DFT results

short-circuited TaN(111)/Zn₀.₆₇Mg₀.₃₃O(0001)/TaN(111) capacitor with a wurtzite film and Ta-terminated electrodes, 8 cation planes thick, ordered alloy with zigzag chains of the rarer cation, rock-salt TaN strained to fit the film, single domain, at the interface that the polarization points away from | r2SCAN+rVV10 (remark: not checked against measurements; an interface reacted) | surface density of contacts between the film's O and the electrode's Ta 18.4 per nm² | minimum distance between O in the film and Ta in the electrode 1.98 Å | ⟨d⟩ of O(film)–Ta(electrode) contacts 2.04 Å | surface density of contacts between the film's Zn and the electrode's Ta 22.0 per nm² | minimum distance between Zn in the film and Ta in the electrode 2.86 Å | ⟨d⟩ of Zn(film)–Ta(electrode) contacts 3.02 Å
ferroelectric o-phase (Pca21) ZrO₂ (001) layer between two grounded N-terminated TaN (111) contacts, 8 cation planes thick, rock-salt TaN strained to fit the film, abrupt single-domain model, polarization counted from cubic fluorite, polarity named as it started, at the interface that the polarization points away from | r2SCAN+rVV10 (remark: not checked against measurements; the film didn't stay uniform, so its phase and any polarization are only the starting ones; an electrode reconstructed; the film reconstructed here) | surface density of contacts between the film's O and the electrode's Ta 7.5 per nm² | minimum distance between O in the film and Ta in the electrode 1.91 Å | ⟨d⟩ of O(film)–Ta(electrode) contacts 1.96 Å | surface density of contacts between the film's Zr and the electrode's Ta 10.0 per nm² | minimum distance between Zr in the film and Ta in the electrode 3.21 Å | ⟨d⟩ of Zr(film)–Ta(electrode) contacts 3.69 Å